Calculated properties

HfSiO4 (I41/amd), B on Si's site; r2SCAN with HSE06 band edges + a polaron self-interaction correction (remark: a charge may not be stable; this method missed its lab check on levels); zero-phonon line energy E_ZPL for capture of an electron by the defect with charge 0 5.69 eV; Franck–Condon relaxation energy on electron trapping by the 0 charge state 1.26 eV; average vibrational quantum for electron capture by a centre of charge 0 73 meV; lower limit on the Huang–Rhys factor for electron capture by a center of charge 0 17.4; classical NMP barrier (e⁻ capture, initial charge state 0) 3.87 eV; luminescence band width at 300 K for capture of an electron by the defect with charge 0 0.76 eV
β-Si3N4 (P63/m, #176), vanadium on the Si site; DD-RSH-CAM (remark: this method missed its lab check on levels); zero-phonon line energy E_ZPL for capture of an electron by the defect with charge 0 4.09 eV; Franck–Condon relaxation energy on electron trapping by the 0 charge state 0.89 eV; average vibrational quantum for electron capture by a centre of charge 0 115 meV; lower limit on the Huang–Rhys factor for electron capture by a center of charge 0 7.8; classical NMP barrier (e⁻ capture, initial charge state 0) 2.86 eV; PL peak position for radiative electron capture by the 0 charge state 3.20 eV
4H-SiC, Cr on the Si site (Cr_Si), 2b site, CN = 4 (C), d_avg = 1.89 Å; hybrid DFT (HSE06) (remark: this method missed its lab check on levels); zero-phonon line (ZPL) for hole capture at q = -1 2.37 eV; Franck–Condon relaxation energy on hole trapping by the -1 charge state 0.37 eV; mean phonon energy of the q → q + 1 hole-capture transition with q = -1 90 meV; lower bound on the electron–phonon coupling strength (Huang–Rhys S) for hole capture at defect charge -1 4.2; classical hole capture barrier (q = -1) 2.65 eV; luminescence peak if a centre of charge -1 captures a hole radiatively 1.99 eV
tetragonal ZrO2, Mo at an interstitial site (Mo_i); hybrid DFT (HSE06) (remark: a lower state may be missing; a charge may not be stable; this method missed its lab check on levels); zero-phonon line energy E_ZPL for capture of an electron by the defect with charge +3 3.03 eV; Franck–Condon relaxation energy on electron trapping by the +3 charge state 0.85 eV; average vibrational quantum for electron capture by a centre of charge +3 65 meV; lower limit on the Huang–Rhys factor for electron capture by a center of charge +3 13.1; classical NMP barrier (e⁻ capture, initial charge state +3) 1.39 eV; PL peak position for radiative electron capture by the +3 charge state 2.18 eV
GaSb, S on the Sb site (S_Sb); DD-RSH-CAM (remark: an unsure finite-size correction; not converged with the cell's size; this method missed its lab check on levels); zero-phonon line (ZPL) for hole capture at q = 0 0.77 eV; Franck–Condon relaxation energy on hole trapping by the 0 charge state 0.08 eV; luminescence peak if a centre of charge 0 captures a hole radiatively 0.69 eV; spectral width of the emission at T = 300 K (h⁺ capture, initial q = 0) 0.15 eV
zinc-blende AlAs (F-43m), La on Al's site; DD-RSH-CAM; zero-phonon line energy E_ZPL for capture of an electron by the defect with charge +1 1.74 eV; Franck–Condon relaxation energy on electron trapping by the +1 charge state 0.42 eV; average vibrational quantum for electron capture by a centre of charge +1 23 meV; classical NMP barrier (e⁻ capture, initial charge state +1) 1.02 eV; PL peak position for radiative electron capture by the +1 charge state 1.31 eV; luminescence band width at 300 K for capture of an electron by the defect with charge +1 0.36 eV
CuAu-ordered GaAlAs2 (P-4m2), Pt on Al's site, an ordered alloy; r2SCAN with HSE06 band edges; zero-phonon line energy E_ZPL for capture of an electron by the defect with charge 0 0.95 eV; Franck–Condon relaxation energy on electron trapping by the 0 charge state 0.15 eV; average vibrational quantum for electron capture by a centre of charge 0 26 meV; classical NMP barrier (e⁻ capture, initial charge state 0) 1.05 eV; luminescence band width at 300 K for capture of an electron by the defect with charge 0 0.22 eV
rock-salt PbS, Sn on the Pb site (Sn_Pb); r2SCAN+rVV10 with HSE06 band edges (remark: this method missed its lab check on levels); zero-phonon line (ZPL) for hole capture at q = +1 0.45 eV; Franck–Condon relaxation energy on hole trapping by the +1 charge state 0.37 eV; mean phonon energy of the q → q + 1 hole-capture transition with q = +1 12 meV; lower bound on the electron–phonon coupling strength (Huang–Rhys S) for hole capture at defect charge +1 31.6; classical hole capture barrier (q = +1) 0.00 eV
rutile TiO2 (P42/mnm, #136), Li at an interstitial site (Li_i); DD-RSH-CAM (remark: a lower state may be missing; this method missed its lab check on levels); zero-phonon line (ZPL) for hole capture at q = 0 3.45 eV; Franck–Condon relaxation energy on hole trapping by the 0 charge state 1.08 eV; mean phonon energy of the q → q + 1 hole-capture transition with q = 0 82 meV; lower bound on the electron–phonon coupling strength (Huang–Rhys S) for hole capture at defect charge 0 13.1; classical hole capture barrier (q = 0) 1.30 eV; luminescence peak if a centre of charge 0 captures a hole radiatively 2.37 eV
α-Al2O3 (R-3c, #167), Zr on the Al site (Zr_Al); DD-RSH-CAM (remark: this method missed its lab check on levels); zero-phonon line (ZPL) for hole capture at q = 0 7.33 eV; Franck–Condon relaxation energy on hole trapping by the 0 charge state 1.21 eV; mean phonon energy of the q → q + 1 hole-capture transition with q = 0 94 meV; lower bound on the electron–phonon coupling strength (Huang–Rhys S) for hole capture at defect charge 0 12.8; classical hole capture barrier (q = 0) 7.78 eV; luminescence peak if a centre of charge 0 captures a hole radiatively 6.12 eV
Cu2O (Pn-3m), interstitial N; hybrid DFT (HSE06) (remark: a lower state may be missing; this method missed its lab check on levels); zero-phonon line energy E_ZPL for capture of an electron by the defect with charge +1 1.05 eV; Franck–Condon relaxation energy on electron trapping by the +1 charge state 0.07 eV; PL peak position for radiative electron capture by the +1 charge state 0.98 eV; luminescence band width at 300 K for capture of an electron by the defect with charge +1 0.14 eV
2H-WSe2 (P63/mmc, #194), Li on the W site (Li_W); DD-RSH-CAM (remark: a lower state may be missing); zero-phonon line (ZPL) for hole capture at q = -2 0.95 eV; Franck–Condon relaxation energy on hole trapping by the -2 charge state 0.09 eV; mean phonon energy of the q → q + 1 hole-capture transition with q = -2 18 meV; lower bound on the electron–phonon coupling strength (Huang–Rhys S) for hole capture at defect charge -2 5.2; classical hole capture barrier (q = -2) 1.99 eV; luminescence peak if a centre of charge -2 captures a hole radiatively 0.86 eV
rhombohedral MoS2, Ni on the Mo site (Ni_Mo); r2SCAN+rVV10 with HSE06 band edges (remark: this method missed its lab check on levels); zero-phonon line energy E_ZPL for capture of an electron by the defect with charge 0 0.85 eV; Franck–Condon relaxation energy on electron trapping by the 0 charge state 0.03 eV; luminescence band width at 300 K for capture of an electron by the defect with charge 0 0.09 eV
fluorite CaF2, Si on the F site (Si_F); hybrid DFT (HSE06); zero-phonon line (ZPL) for hole capture at q = +2 5.44 eV; Franck–Condon relaxation energy on hole trapping by the +2 charge state 2.87 eV; mean phonon energy of the q → q + 1 hole-capture transition with q = +2 35 meV; lower bound on the electron–phonon coupling strength (Huang–Rhys S) for hole capture at defect charge +2 83.1; classical hole capture barrier (q = +2) 0.57 eV; luminescence peak if a centre of charge +2 captures a hole radiatively 2.56 eV
trigonal YOF, Zr on the Y site (Zr_Y); r2SCAN with HSE06 band edges (remark: this method missed its lab check on levels); zero-phonon line (ZPL) for hole capture at q = 0 5.52 eV; Franck–Condon relaxation energy on hole trapping by the 0 charge state 1.23 eV; mean phonon energy of the q → q + 1 hole-capture transition with q = 0 63 meV; lower bound on the electron–phonon coupling strength (Huang–Rhys S) for hole capture at defect charge 0 19.5; classical hole capture barrier (q = 0) 3.73 eV; spectral width of the emission at T = 300 K (h⁺ capture, initial q = 0) 0.72 eV
Al7BN8 (Cm), Zr on Al's site, an ordered alloy, on the 4b site with 4 N neighbours at a mean 1.90 Å; DD-RSH-CAM (remark: this method missed its lab check on levels); zero-phonon line (ZPL) for hole capture at q = 0 4.24 eV; Franck–Condon relaxation energy on hole trapping by the 0 charge state 0.96 eV; mean phonon energy of the q → q + 1 hole-capture transition with q = 0 87 meV; lower bound on the electron–phonon coupling strength (Huang–Rhys S) for hole capture at defect charge 0 11.1; classical hole capture barrier (q = 0) 2.79 eV; luminescence peak if a centre of charge 0 captures a hole radiatively 3.28 eV
α-GeTe (R3m, #160), Re on the Ge site (Re_Ge); hybrid DFT (HSE06) (remark: a charge may not be stable; this method missed its lab check on levels); zero-phonon line energy E_ZPL for capture of an electron by the defect with charge +1 0.39 eV; Franck–Condon relaxation energy on electron trapping by the +1 charge state 0.11 eV; PL peak position for radiative electron capture by the +1 charge state 0.28 eV; luminescence band width at 300 K for capture of an electron by the defect with charge +1 0.17 eV
macedonite (PbTiO3), Ta on the Pb site (Ta_Pb); hybrid DFT (HSE06); zero-phonon line (ZPL) for hole capture at q = +2 2.51 eV; Franck–Condon relaxation energy on hole trapping by the +2 charge state 0.75 eV; mean phonon energy of the q → q + 1 hole-capture transition with q = +2 72 meV; lower bound on the electron–phonon coupling strength (Huang–Rhys S) for hole capture at defect charge +2 10.5; classical hole capture barrier (q = +2) 1.03 eV; luminescence peak if a centre of charge +2 captures a hole radiatively 1.76 eV
ferroelectric LiTaO3 (R3c), interstitial Ni; hybrid DFT (HSE06) (remark: a lower state may be missing; a charge may not be stable; this method missed its lab check on levels); zero-phonon line energy E_ZPL for capture of an electron by the defect with charge +3 4.03 eV; Franck–Condon relaxation energy on electron trapping by the +3 charge state 1.38 eV; average vibrational quantum for electron capture by a centre of charge +3 72 meV; lower limit on the Huang–Rhys factor for electron capture by a center of charge +3 19.1; classical NMP barrier (e⁻ capture, initial charge state +3) 1.27 eV; PL peak position for radiative electron capture by the +3 charge state 2.65 eV
bixbyite In2O3 (Ia-3), interstitial Cl; r2SCAN with HSE06 band edges (remark: a lower state may be missing; a charge may not be stable); zero-phonon line (ZPL) for hole capture at q = -1 1.84 eV; Franck–Condon relaxation energy on hole trapping by the -1 charge state 0.70 eV; mean phonon energy of the q → q + 1 hole-capture transition with q = -1 30 meV; lower bound on the electron–phonon coupling strength (Huang–Rhys S) for hole capture at defect charge -1 23.1; classical hole capture barrier (q = -1) 0.46 eV; spectral width of the emission at T = 300 K (h⁺ capture, initial q = -1) 0.47 eV
h-BN (P63/mmc, #194), P at an interstitial site (P_i); r2SCAN+rVV10 with HSE06 band edges (remark: a lower state may be missing); zero-phonon line (ZPL) for hole capture at q = -1 2.90 eV; Franck–Condon relaxation energy on hole trapping by the -1 charge state 0.69 eV; mean phonon energy of the q → q + 1 hole-capture transition with q = -1 96 meV; lower bound on the electron–phonon coupling strength (Huang–Rhys S) for hole capture at defect charge -1 7.2; classical hole capture barrier (q = -1) 1.77 eV; spectral width of the emission at T = 300 K (h⁺ capture, initial q = -1) 0.62 eV
ordered Hf0.5Zr0.5O2 (P-1, #2), Ti at an interstitial site (Ti_i), atomically ordered alloy; DD-RSH-CAM (remark: a lower state may be missing; this method missed its lab check on levels); zero-phonon line energy E_ZPL for capture of an electron by the defect with charge +4 3.59 eV; Franck–Condon relaxation energy on electron trapping by the +4 charge state 1.36 eV; average vibrational quantum for electron capture by a centre of charge +4 73 meV; lower limit on the Huang–Rhys factor for electron capture by a center of charge +4 18.6; classical NMP barrier (e⁻ capture, initial charge state +4) 0.91 eV; PL peak position for radiative electron capture by the +4 charge state 2.23 eV
tetragonal SnO, Si on the Sn site (Si_Sn); hybrid DFT (HSE06) (remark: an unsure finite-size correction; a less sure level; a charge may not be stable; this method missed its lab check on levels); zero-phonon line (ZPL) for hole capture at q = +1 0.19 eV
monoclinic HfO2 (P21/c, #14), Pd at an interstitial site (Pd_i); r2SCAN with HSE06 band edges (remark: a lower state may be missing; a charge may not be stable); zero-phonon line (ZPL) for hole capture at q = +1 2.95 eV; Franck–Condon relaxation energy on hole trapping by the +1 charge state 1.32 eV; mean phonon energy of the q → q + 1 hole-capture transition with q = +1 54 meV; lower bound on the electron–phonon coupling strength (Huang–Rhys S) for hole capture at defect charge +1 24.6; classical hole capture barrier (q = +1) 0.51 eV; spectral width of the emission at T = 300 K (h⁺ capture, initial q = +1) 0.71 eV
tellurobismuthite (Bi2Te3), Ga on the Bi site (Ga_Bi); r2SCAN+rVV10 with HSE06 band edges (remark: this method missed its lab check on levels); zero-phonon line (ZPL) for hole capture at q = -2 0.68 eV; Franck–Condon relaxation energy on hole trapping by the -2 charge state 0.15 eV; mean phonon energy of the q → q + 1 hole-capture transition with q = -2 11 meV; lower bound on the electron–phonon coupling strength (Huang–Rhys S) for hole capture at defect charge -2 13.8; classical hole capture barrier (q = -2) 0.46 eV; spectral width of the emission at T = 300 K (h⁺ capture, initial q = -2) 0.21 eV
B-Nb2O5 (C2/c, #15), P on the O site (P_O), 4e site, 2-fold Nb coordination, ⟨d⟩ = 1.93 Å; r2SCAN with HSE06 band edges (remark: a lower state may be missing; this method missed its lab check on levels); zero-phonon line (ZPL) for hole capture at q = -1 3.00 eV; Franck–Condon relaxation energy on hole trapping by the -1 charge state 0.92 eV; mean phonon energy of the q → q + 1 hole-capture transition with q = -1 48 meV; lower bound on the electron–phonon coupling strength (Huang–Rhys S) for hole capture at defect charge -1 19.3; classical hole capture barrier (q = -1) 1.16 eV; spectral width of the emission at T = 300 K (h⁺ capture, initial q = -1) 0.58 eV
rutile MgF2, P at an interstitial site (P_i); r2SCAN with HSE06 band edges (remark: a lower state may be missing; an unsure finite-size correction); zero-phonon line energy E_ZPL for capture of an electron by the defect with charge +2 4.89 eV; Franck–Condon relaxation energy on electron trapping by the +2 charge state 2.41 eV; average vibrational quantum for electron capture by a centre of charge +2 54 meV; lower limit on the Huang–Rhys factor for electron capture by a center of charge +2 45.0; classical NMP barrier (e⁻ capture, initial charge state +2) 0.64 eV; luminescence band width at 300 K for capture of an electron by the defect with charge +2 0.96 eV
MgAl2O4 spinel, Hf on the Al site (Hf_Al); DD-RSH-CAM (remark: a lower state may be missing; this method missed its lab check on levels); zero-phonon line (ZPL) for hole capture at q = 0 7.76 eV; Franck–Condon relaxation energy on hole trapping by the 0 charge state 1.38 eV; mean phonon energy of the q → q + 1 hole-capture transition with q = 0 78 meV; lower bound on the electron–phonon coupling strength (Huang–Rhys S) for hole capture at defect charge 0 17.7; classical hole capture barrier (q = 0) 7.35 eV; luminescence peak if a centre of charge 0 captures a hole radiatively 6.38 eV
MgO (Fm-3m), interstitial N; r2SCAN with HSE06 band edges (remark: a lower state may be missing); zero-phonon line (ZPL) for hole capture at q = -1 3.94 eV; Franck–Condon relaxation energy on hole trapping by the -1 charge state 1.43 eV; mean phonon energy of the q → q + 1 hole-capture transition with q = -1 83 meV; lower bound on the electron–phonon coupling strength (Huang–Rhys S) for hole capture at defect charge -1 17.2; classical hole capture barrier (q = -1) 1.11 eV; spectral width of the emission at T = 300 K (h⁺ capture, initial q = -1) 0.84 eV
wurtzite CdSe (P63mc), Sb on Cd's site; DD-RSH-CAM; zero-phonon line energy E_ZPL for capture of an electron by the defect with charge +2 1.54 eV; Franck–Condon relaxation energy on electron trapping by the +2 charge state 0.37 eV; average vibrational quantum for electron capture by a centre of charge +2 23 meV; lower limit on the Huang–Rhys factor for electron capture by a center of charge +2 16.6; classical NMP barrier (e⁻ capture, initial charge state +2) 0.91 eV; PL peak position for radiative electron capture by the +2 charge state 1.17 eV
zinc-blende Ge0.5Si0.5, Sr on the Si site (Sr_Si); DD-RSH-CAM (remark: not converged with the cell's size; a charge may not be stable); zero-phonon line (ZPL) for hole capture at q = -1 0.59 eV
ordered In0.125Al0.875N (Cm, #8), Zr on the In site (Zr_In), atomically ordered alloy; r2SCAN with HSE06 band edges + a polaron self-interaction correction (remark: this method missed its lab check on levels); zero-phonon line (ZPL) for hole capture at q = 0 4.18 eV; Franck–Condon relaxation energy on hole trapping by the 0 charge state 0.68 eV; mean phonon energy of the q → q + 1 hole-capture transition with q = 0 84 meV; lower bound on the electron–phonon coupling strength (Huang–Rhys S) for hole capture at defect charge 0 8.1; classical hole capture barrier (q = 0) 4.47 eV; spectral width of the emission at T = 300 K (h⁺ capture, initial q = 0) 0.59 eV